Simulation summary

compound; space group; case; theory; calculated energy gap [eV]
triclinic C7H9NO2S; P1; ε_biax = +0.75% in the (100) plane; revM11; 10.44